DFT results

r2SCAN+D3(BJ) run on trigonal CaTc₂O₈ (space group P3̄m1, trigonal) finished: lowest zone-center optical phonon frequency (negative if imaginary) = 66.14 cm^-1
HSE06 run on monoclinic Al₃W₂Mo (space group P2/m, monoclinic) finished: density of states N(E) averaged over approximately EF ± 0.2 eV = 0.447 states/eV per atom
r²SCAN run on Mg2ScAu (space group F-43m) finished: intrinsic resistivity at 300 K = 26.5 micro-ohm cm
PBEsol run on orthorhombic Ag₂GeSiS₄ (space group Fmm2, orthorhombic) finished: lowest zone-center optical phonon frequency (negative if imaginary) = 36.82 cm^-1
HSE06 run on rhombohedral Hf₂W₃Pt (space group R3̄m, rhombohedral) finished: calculated band gap = 0.00 eV
PBEsol run on Ba2SrRe2O8 (space group R-3m) (remark: not the ground state) finished: frequency of the highest optical mode at Γ in the computed cell = 848.4 cm^-1
HISS run on TiAuInGa (space group Pmmm) finished: density of states N(E) averaged over approximately EF ± 0.4 eV = 0.391 states/eV per atom, frequency of the highest optical mode at Γ in the computed cell = 251.5 cm^-1, excess enthalpy over a mechanical mixture of P4/mmm TiAuIn₂ and P4/mmm TiAuGa₂ = 27.75 meV/atom
PBEsol run on trigonal MoCu₂Au₂ (space group P3̄m1, trigonal), with the lattice vectors of MoPd₂Au₂ finished: calculated band gap = 0.00 eV
AM05 run on orthorhombic RhPtCuAl (space group Pmmm, orthorhombic) finished: formation energy from the elements = -0.61 eV atom⁻¹
PBEsol run on monoclinic GaAl₃PAs₃ (space group Cm, monoclinic) finished: lowest zone-center optical phonon frequency (negative if imaginary) = 66.74 cm^-1
HSE06 run on chalcopyrite silver aluminum telluride, under an applied pressure of 4 GPa finished: calculated minimum vertical band gap = 2.382 eV; vs expt.: AgAlTe2 (I-42d) at ambient pressure: band gap = 2.27 eV
HSE06 run on monoclinic MgHg₂Be₂ZnS₆ (space group Cm, monoclinic) finished: calculated band gap = 2.46 eV
PBEsol run on cubic TiRuAl₂ (space group F4̄3m, cubic) finished: elastic constant C44 = 120.1 GPa, Poisson's ratio from the Hill-averaged bulk and shear moduli = 0.352
HSE06 run on tetragonal ScZnIn₂ (space group P4/mmm, tetragonal) finished: density of states N(E) averaged over approximately EF ± 0.2 eV = 0.260 states/eV per atom, mean carrier speed at the Fermi energy = 9.503 10⁵ m/s, arithmetic mean of the Voigt and Reuss shear moduli = 46.44 GPa, isotropic Young's modulus in the Voigt–Reuss–Hill (VRH) scheme = 114.5 GPa, elastic constant C11 = 128.0 GPa, elastic constant C12 = 44.43 GPa
r²SCAN run on hexagonal Mg₂ZnTe₃ (space group P6₃/mcm, hexagonal) finished: lowest zone-center optical phonon frequency (negative if imaginary) = 56.27 cm^-1, average lattice thermal conductivity at 300 K = 1.837 W m⁻¹ K⁻¹, κph(300 K) perpendicular to the c axis = 1.758 W m⁻¹ K⁻¹, lattice thermal conductivity in the c direction at 300 K = 1.996 W m⁻¹ K⁻¹, isotropic average of the lattice thermal conductivity tensor at 300 K in the absence of isotopic disorder = 1.862 W m⁻¹ K⁻¹
r²SCAN run on YScCu2Ga2 (space group P-3m1) finished: lowest zone-center optical phonon frequency (negative if imaginary) = 85.71 cm^-1
PBEsol run on rhombohedral CsGeF₃ (space group R3c, rhombohedral) finished: B0 = 11 GPa
LDA run on trigonal TiV₂S₄Se₂ (space group P3̄m1, trigonal) finished: net spin moment = 0.15 μ_B/atom
r²SCAN run on tetragonal CaCo₂Si₂ (space group I4/mmm, tetragonal), -2.4% biaxial strain parallel to (001) finished: density of states N(E) averaged over approximately EF ± 0.2 eV = 0.348 states/eV per atom, strain energy per atom = 15.57 meV/atom, average in-plane stress (σxx + σyy)/2 (tensile > 0) = -7.205 GPa
HSEsol run on MgZrZnSn (space group Pmmm) finished: calculated band gap = 0.00 eV
SCAN+rVV10 run on rhombohedral TiSnPtS₆ (space group R3, rhombohedral), under an applied pressure of 8 GPa finished: mean atomic volume = 18.0 A^3/atom
HSE06 run on tetragonal Zn₂AgGa (space group P4/mmm, tetragonal) finished: density of states N(E) averaged over approximately EF ± 0.2 eV = 0.301 states/eV per atom
PET-OMAD-S (machine-learned potential) run on rhombohedral PbGe₈C (space group R3m, rhombohedral) (remark: without LO-TO splitting) finished: top zone-centre optical mode = 602 cm^-1
rev-vdW-DF2 run on trigonal HfSnS₂Se₂ (space group P3̄m1, trigonal), -0.5% biaxial strain parallel to (0001) finished: mean atomic volume = 23.7 A^3/atom
SevenNet-0 (machine-learned potential) run on tetragonal Ti₃W₂Ru (space group P4/mmm, tetragonal) finished: mean atomic volume = 15.4 A^3/atom
r2SCAN+D3(BJ) run on monoclinic In₃GaSe₃S (space group Cm, monoclinic), under an applied pressure of 2 GPa finished: unit-cell parameter a = 16.16 Å, lattice parameter b = 3.864 Å, c = 6.703 Å, ρ = 5.470 g/cm^3, mean nearest-neighbour distance = 2.509 Å, shortest Ga–neighbor distance in the first coordination shell = 2.436 Å
r²SCAN run on CrFe5Pd4 (space group Cmmm) (remark: doubtful) finished: mean atomic volume = 13.5 A^3/atom
MACE-MPA-0 (machine-learned potential) run on rhombohedral V₂Mo₃ (space group R3̄m, rhombohedral) finished: formation energy from the elements = -0.13 eV atom⁻¹
PBEsol run on RbCdClBr2 (space group P21/m) (remark: doubtful) finished: hole effective mass mh* harmonically averaged over directions = 3.401 m_e
r2SCAN+rVV10 run on fluorite-type cobalt disilicide, shear strain of +4.5% between the [110] and [001] directions finished: density of states N(E) averaged over approximately EF ± 0.2 eV = 0.328 states/eV per atom, mean carrier speed at the Fermi energy = 7.632 10⁵ m/s, strain energy per atom = 8.236 meV/atom, shear stress component = 4.557 GPa
r2SCAN50 run on Li2CdSiSe4 (space group I-4) finished: calculated band gap = 5.93 eV
PET-OMAD-S (machine-learned potential) run on orthorhombic aluminum niobate (space group Pnc2, orthorhombic) finished: mean atomic volume = 10.1 A^3/atom